With rev-vdW-DF2, we obtain for interstitial carbon just below the silicon-terminated (111) surface of NiSi$_2$ (C areal density 2.0 nm⁻², energetically preferred site between 2.58 and 5.16 Å deep) (remark: a whole plane shifted sideways, so it may depend on the slab's size) a lowest of three vibrational eigenfrequencies with only the C atom free to move of 421 1/cm, a median of the three carbon vibration frequencies in the rigid-lattice approximation of 689 1/cm and a largest of the three carbon vibration frequencies in the rigid-lattice approximation of 775 1/cm. Calculations on SbH$_3$ on an otherwise clean Cu(111) surface (coverage 1.14 per nm², reacted: split into SbH2 (on Cu) and H (on Cu), 1 Sb-H bond opened) with r2SCAN+rVV10 (remark: this method missed its lab check; other products may be lower) yield a reactive chemisorption energy, gas-phase reference (negative = exothermic) of -2.09 eV. With HSE06, we obtain for oxygen interstitial in an amorphous Al$_2$O$_3$ capacitor stack with Ru(0001) electrodes (distance to the outermost electrode plane 1.4 Å, interface 1, sheet density 10.5×10¹³ cm⁻²) (remark: one site in one model; run without spin) a number of electrons transferred from the defect to the electrode (Bader) of -1.03 and an atoms-in-molecules (AIM) net charge on the oxygen atom of -1.34 e. Calculations on anatase TiO$_2$ with 4 Ti replaced by Si in a supercell of 8 formula units (single SQS, zero stress, space group P2221, ideal anatase axes with a ≤ b) with PBEsol on r2SCAN+rVV10 geometries (remark: not checked against measurements) yield a site-averaged aa component of the O Born effective charge tensor of -2.49 e, a bb component of the Born effective charge tensor averaged over O sites of -2.49 e and an average c-axis Born charge of oxygen of -2.29 e. Calculations on the reaction [C5H13O2Si]* + Ru(dmbd)(CO)3 → [C5H13O2Si]Ru(dmbd)(CO)2* + CO (Ru(dmbd)(CO)3 = tricarbonyl(2,3-dimethylbutadiene)ruthenium) at a full inhibitor layer of trimethoxy(propyl)silane (bound by Si(nPr)(OMe)3 + H* → SiC5H13O2* + CH4O; 2.8 per nm²) on amorphous SiO$_2$ surface bearing 4.1 OH groups per nm² (1.45 nm² surface unit cell, gas-phase pressure of 10 Pa) with transition-state theory on r2SCAN+rVV10 (remark: not checked against measurements; one patch of a glass that a learned potential made; the slab has a lower form; with estimated vibrations) yield a log10(r$_{net}$ / s⁻¹) per site at 150 °C, competing reactions neglected of -21.5, a log10(r$_{net}$ / s⁻¹) per site at 250 °C, competing reactions neglected of -18.1 and a log10(r$_{net}$ / s⁻¹) per site at 350 °C, competing reactions neglected of -15.7. With transition-state theory on rev-vdW-DF2//r2SCAN+rVV10, we obtain for the reaction N-H* + HfCp(NMe2)3 → N-Hf(C5H5)(NMe2)2* + HNMe2 (HfCp(NMe2)3 = (cyclopentadienyl)tris(dimethylamido)hafnium) at a full inhibitor layer of butanal (bound by butanal → C4H8O*; 0.9 per nm²) on amorphous Si$_3$N$_4$, surface groups: 4.3 NH$_2$/nm² + 4.3 NH/nm² (1.16 nm² surface unit cell, gas-phase pressure of 10 Pa) (remark: not checked against measurements; its edge-sharing tetrahedra may be unusually reactive; one patch of a glass that a learned potential made; the slab has a lower form; with estimated vibrations) an Arrhenius activation energy for reaction from the adsorbed state (250 °C) of 0.70 eV, a common logarithm of the forward reaction rate coefficient (per second, from the adsorbed state) at 250 °C of 4.3, a log10 of the backward rate constant (s⁻¹) at 250 °C of 10.2 and a log10 of the reaction probability per surface collision at 250 °C of -6.4. With r²SCAN, we obtain for Ba$_3$Sn$_5$ (space group Cmcm) (r²SCAN geometry, b < a < c setting) a resistivity–mean free path product for transport along a, constant-λ approximation of 49.9 ×10⁻¹⁶ Ω m², a resistivity–mean free path product for transport along b, constant-λ approximation of 38.4 ×10⁻¹⁶ Ω m², a resistivity–mean free path product for transport along c, constant-λ approximation of 35.6 ×10⁻¹⁶ Ω m² and a ρ×λ figure of merit (constant mean free path, from the isotropic average of the conductivity tensor) of 40.4 ×10⁻¹⁶ Ω m². Calculations on the reaction Al(CH3CH(CH2)CH3)* + H* → Al* + CH3CH(CH3)CH3* on Al-terminated Al3Ti(110) with RPBE//rev-vdW-DF2 yield an activation energy relative to the separately adsorbed reactants of 1.64 eV. Calculations on a pair of neutral Ar and Mo atoms in vacuum (head-on impact, CM-frame energies, lowest electronic state obtained) with scalar-relativistic Hartree-Fock (remark: not checked against measurements) yield an internuclear separation at closest approach for E = 1 eV of 2.486 Å, an internuclear separation at closest approach for E = 3 eV of 2.097 Å, an internuclear separation at closest approach for E = 10 eV of 1.731 Å, an internuclear separation at closest approach for E = 30 eV of 1.400 Å, an internuclear separation at closest approach for E = 100 eV of 1.066 Å and an internuclear separation at closest approach for E = 300 eV of 0.811 Å. Calculations on the C-H pair (C$_{O}$–H$_{i}$) in HZO (HfZrO$_4$) (space group Pc) (polar orthorhombic phase, Hf and Zr in alternate (001) planes, charge -3, at a 4-fold site of O, C1 symmetry, local vibrational mode: the 4th highest of 4) with r²SCAN (remark: the structure may be metastable in r2SCAN; may lie within the host's longitudinal optical band) yield a proportion of the vibrational mode's kinetic energy localised on the carbon of the defect of 0.75. With rev-vdW-DF2//r2SCAN+rVV10, we obtain for the reaction Ni* + 2 Cl* + 2 N2H4(g) → Ni vacancy + NiCl2(N2H4)2(g) at a top Ni atom (originally bonded to 5 Cl) on NiCl2(10-14) (1.44 nm² cell) (remark: not checked against measurements; another spin state is close in energy) a ΔE$_{rxn}$ per atom removed (overall reaction) of -0.24 eV. Calculations on thermal ALD of Rh on Rh(111) from Rh(EtCp)(cod), then H2 (doses: 10 Pa for 2 s then 100 Pa for 10 s, with 5 s purges, cod: 1,5-cyclooctadiene) with a mean-field microkinetic model on rev-vdW-DF2 (worse than guessing on published processes) (remark: this model missed its lab check; the model has no sink for the precursor's carbon, so any that stays limits growth; no growth of Rh, with solid C favoured; that may be false, as this functional puts deposition too far uphill) yield a net GPC (Rh, 200 °C) of 0.00 atoms/nm². With RPBE ΔSCF on r2SCAN+rVV10 geometries, we obtain for a surface Mo atom (bonded to 10 Mo, and to O of the adsorbate; 0.1 Å above the adsorbate-free surface's top heavy atom) beside intact adsorbed SiMe3(OEt) on bare Mo(110) (coverage 0.89 per nm²) (remark: its lab check passed, but had no case like this) an E$_B$(Mo 3d5/2) (E$_F$ = 0, calibrated to one experimental line) of 227.83 eV and a Mo 3d5/2 chemical shift referenced to the substrate's own Mo 3d5/2 line of -0.07 eV. With r2SCAN-D4//ωB97X-D3(BJ), we obtain for the gas-phase dissociative ionization e⁻ + In(iPr)2 → In(iPr) + iPr⁺ + 2 e⁻ (remark: not checked against measurements) a thermodynamic threshold (T = 0 K) of 8.15 eV. With B3LYP-D4/C-PCM, we obtain for the first intermediate in the aqueous cleavage of the Si-O bond of Si(OH)3-OSiH3 (a cluster model of SiO2) by H3PO4 with H3O⁺ (3 further explicit waters, etchant at 1 mol/L, its parts already together, associative path; at this point: adduct) a Si–O distance to the leaving group of 1.632 Å. Calculations on a pair of neutral Si and Os atoms in vacuum (lowest potential curve found, separated-atom asymptote set to zero) with scalar-relativistic CCSD(T) (remark: not checked against measurements) yield an interatomic potential energy U(r) at r = 0.25 Å of 9921.8 eV, an interatomic potential energy U(r) at r = 0.3 Å of 6331.8 eV, an interatomic potential energy U(r) at r = 0.6 Å of 832.3 eV, an interatomic potential energy U(r) at r = 0.7 Å of 491.8 eV and an interatomic potential energy U(r) at r = 0.8 Å of 302.7 eV.